DFT results

[DFT-r2SCAN] MgGa2 (P6/mmm): L* value = 95, a* value = 1, yellowness (b*) = 3, C* (CIELAB color) = 3
[r2SCAN+rVV10] rhombohedral Ba2SeBr2 (No. 166): conduction-band density-of-states effective mass = 1.8 mₑ, Nc at room temperature = 5.8e+19 cm⁻³, energy offset of the second conduction band from the first = 1.60 eV, hole eff. mass = 3.7 mₑ, hole DOS mass mdh = 5.8 mₑ, hole effective density of states (Nv) at room temperature = 3.5e+20 cm⁻³
[DFT-r2SCAN] WRhPdPt (P4mm): atomic volume = 14.9 Å³/atom
[DFT-HSE06] monoclinic NaCeSiS4 (No. 11): calculated energy band gap = 3.45 eV